First-principles data

BaMoN2 (space group P4/nmm, #129) | r2SCAN meta-GGA | hyperbolic bandwidth: 0.00 eV | CIELAB chroma: 30 | lightness index L*: 62 | color coordinate a*: -17 | b* color value (+ yellow, − blue): 24 | lowest principal plasma energy: 2.54 eV
Rh3Zn (space group I4/mmm, #139) | r2SCAN meta-GGA | density: 11.43 g/cc | signed distance to the hull of all other phases (positive above): 16 meV/atom | E_coh: 4.65 eV atom⁻¹ | density of states at the Fermi level: 0.65 per eV per atom
MgSn2F6 (space group P3m1, #156) | r2SCAN+rVV10 | density: 4.73 g/cc | signed distance to the hull of all other phases (positive above): 31 meV/atom | E_coh: 4.45 eV atom⁻¹
TiSiS (space group P4/nmm, #129), compare: mixture | PBEsol against the same mixture | PBEsol energy relative to the mixture of competing phases: -2 meV/atom
K2Ge2Se5 (space group C2/c, #15) | r2SCAN+rVV10 | E_f: -0.8 eV atom⁻¹
PbBi2Se4 (space group R3m) | r2SCAN+rVV10 | average volume per atom: 29 Å³/atom
Ba2ZnI2Cl4 (space group I4/mmm) | r2SCAN+rVV10 | magnetic moment: 0.0 μB/atom
TiAs (space group P63/mmc, #194) | r2SCAN meta-GGA | r2SCAN plasma frequency: 2.58 eV | 300 K resistivity of 8-nm-wide square nanowires calculated with the r²SCAN functional: 53.5 uOhm cm | Ziman resistivity ρe-ph at T = 77 K (r²SCAN): 3.96 uOhm cm | phonon-limited (1/ρ)(dρ/dT) at T = 300 K from r2SCAN: 0.39 % per K | electron momentum relaxation time at 300 K (Drude model): 20.0 fs | ratio of the largest to the smallest principal resistivity calculated with r2SCAN: 1.39